First-principles data

formula; space group; system; functional; largest shift of a host atom [Å]
YRhAu₂; P4/mmm; point defect Arᵢ×, 32-atom cell; DFT (r2SCAN); 2.923
Sr₂ZnGa₂; C2/m; point defect V_Ga× (9-fold site), 30-atom cell; DFT (r2SCAN); 0.207
CsCaN3O6; R3; neutral Cs interstitial, 44-atom cell; DFT (r2SCAN); 1.250
Nb5S2; P-1; neutral C interstitial, 28-atom cell; DFT (r2SCAN); 0.299
Sc6BSe5; C2/m; neutral Se interstitial, 36-atom cell; DFT (r2SCAN); 0.848
SnSi3C2Ge2; Pm; neutral Si vacancy (site 5 of 6), 32-atom cell; DFT (r2SCAN); 0.576
Ba₆PtAu₂Zn; R3; point defect Zn_Au× (next to 1 Zn), 30-atom cell; DFT (r2SCAN); 0.197
HfGeO₄; I4₁/amd; point defect Hᵢ×, 36-atom cell; hybrid DFT (HSE06); 0.556